Simulation summary

transition-state theory with Eckart tunneling on r2SCAN-D4//ωB97X-D3(BJ) run on reaction of WOCl₄ with CH₃CH₂OH to form WO(CH₃CH₂O)Cl₃ and HCl in the gas phase (remark: the same calculation in ωB97M-V missed its lab check on rates; overstated, as the saddle lies below the reactants) finished: log10 of the rate constant in cm³ molecule⁻¹ s⁻¹ (100 °C, high-pressure limit) = -12.3, log10 of the rate constant in cm³ molecule⁻¹ s⁻¹ (200 °C, high-pressure limit) = -12.8, log10 of the rate constant in cm³ molecule⁻¹ s⁻¹ (300 °C, high-pressure limit) = -13.1, log10 of the rate constant in cm³ molecule⁻¹ s⁻¹ (400 °C, high-pressure limit) = -13.3
transition-state theory with Eckart tunneling on PW6B95-D3(BJ)//ωB97X-D3(BJ) run on reaction of WCl₂I₃ with HI to form WClI₄ and HCl in the gas phase (remark: the same calculation in ωB97M-V missed its lab check on rates; strong spin-orbit coupling is left out) finished: log10 of the rate constant in cm³ molecule⁻¹ s⁻¹ (100 °C, high-pressure limit) = -16.4, log10 of the rate constant in cm³ molecule⁻¹ s⁻¹ (200 °C, high-pressure limit) = -15.9, log10 of the rate constant in cm³ molecule⁻¹ s⁻¹ (300 °C, high-pressure limit) = -15.6, log10 of the rate constant in cm³ molecule⁻¹ s⁻¹ (400 °C, high-pressure limit) = -15.3
transition-state theory with Eckart tunneling on CCSD(T)//ωB97X-D3(BJ) run on gas-phase formation of Ir(SiHCl₂)(CO)₃ and HCl from IrCl(CO)₃ and SiH₂Cl₂ by silylation (remark: not checked against measurements; its basis overbinds saddles with such heavy atoms, so the barrier is probably too low) finished: log10 of the rate constant in cm³ molecule⁻¹ s⁻¹ (100 °C, high-pressure limit) = -22.1, log10 of the rate constant in cm³ molecule⁻¹ s⁻¹ (200 °C, high-pressure limit) = -20.6, log10 of the rate constant in cm³ molecule⁻¹ s⁻¹ (300 °C, high-pressure limit) = -19.6, log10 of the rate constant in cm³ molecule⁻¹ s⁻¹ (400 °C, high-pressure limit) = -18.8
transition-state theory with Eckart tunneling on PW6B95-D3(BJ)//ωB97X-D3(BJ) run on reaction of AlCl₂F with HCl to form AlCl₃ and HF in the gas phase (remark: the same calculation in ωB97M-V missed its lab check on rates; overstated, as the saddle lies below the reactants) finished: log10 of the rate constant in cm³ molecule⁻¹ s⁻¹ (100 °C, high-pressure limit) = -13.2, log10 of the rate constant in cm³ molecule⁻¹ s⁻¹ (200 °C, high-pressure limit) = -12.5, log10 of the rate constant in cm³ molecule⁻¹ s⁻¹ (300 °C, high-pressure limit) = -12.3, log10 of the rate constant in cm³ molecule⁻¹ s⁻¹ (400 °C, high-pressure limit) = -12.3